First-principles data

Compound  Case  Functional  Hirshfeld charge on the Ni atom [e]  Hirshfeld spin population on the Ni atom
gaseous NiMe2(tmeda)⁻  doublet, in loosely held pieces, anion of: dimethyl(tetramethylethylenediamine)nickel  ωB97X-D3(BJ)  -0.06  1.00